Calculated properties

formula  case  method  remark  result
glassy InGaZnO4  O atom (bonded to 1 Ga and 2 Zn; 2.86 Å from the defect) at an O vacancy holding one H (charge -1; as H on metal; the missing O was bonded to 1 In, 1 Ga and 1 Zn; nearest metals Ga at 1.4 Å, In at 1.7 Å, Zn at 2.2 Å, Zn at 3.3 Å and In at 3.5 Å)  HSE06 on r2SCAN geometries  such values missed their lab check; a learned potential made the glass; metals trap two of the electrons, and in HSE06 such forms are almost never as stable as charge +1  ¹⁷O C_Q 5.87 MHz
dehydrated amorphous SiO2 with strained, exposed Si sites and 1.4 free OH/nm²  intact adsorbed iPrOH, areal coverage of 0.69 per square nanometer  r2SCAN on r2SCAN+rVV10 geometries  one small patch, and a learned potential made the glass; the surface is metastable, as it has a lower form; at best metastable, as a reacted form is lower  adsorbate-induced vacuum level shift relative to the adsorbate-free surface -1.12 eV
the reaction CH3CH(CH3)CH2CH(CH3)CH3* → CH3CH(CH3)CH2C(CH3)CH3* + H* on Ru(10-15)  -  harmonic transition-state theory on optB88-vdW//rev-vdW-DF2  the same calculation in rev-vdW-DF2 missed its lab check on barriers  log₁₀ of the forward rate constant k_f (s⁻¹) at 200 °C 7.3; log₁₀ of the forward rate constant k_f (s⁻¹) at 300 °C 8.3; log₁₀ of the forward rate constant k_f (s⁻¹) at 400 °C 9.0; log10 of the reverse reaction rate per site in s⁻¹ at unit coverages and 300 °C 6.8; log10 of the reactive sticking coefficient at 300 °C 0.0
silicon-I  C_Si–S_Si center, charge +1, spin 1/2, about C3v symmetry, nucleus: Si with 4 Si at 2.34 to 2.41 Å, 3.75 Å from the atom with the most spin, mean of 6 alike  HSE06  sensitive to the k-mesh; the isotropic part lacks core polarization  isotropic hyperfine constant a(²⁹Si) -10.4 MHz; b(²⁹Si) (A∥ = a + 2b) -1.52 MHz
ZrCl4 precursor or reactant on an unpassivated monoclinic HfO2(-111) surface  undissociated, 0.76 molecules/nm²  HSE06-D3//r2SCAN+rVV10  not checked against measurements; partly dissociated, with a bond stretched by over 18%  electronic adsorption energy ΔE_ads, exothermic negative -3.76 eV
Σ25 (534)[11-2] symmetric tilt grain boundary in CsCl-type NiAl  -  r2SCAN  not checked against measurements; the work of separation may be too high; may not be converged; the cut leaves faces that lie above the crystal's plain ones  work of separation (W_sep) 3.42 J m-2
reaction GeH2Br(g) + e⁻ → GeHBr⁺(g) + H⁻(g) + e⁻  -  ωB97M-V//ωB97X-D3(BJ)  not checked against measurements  thermochemical reaction threshold ΔE(0 K) 10.29 eV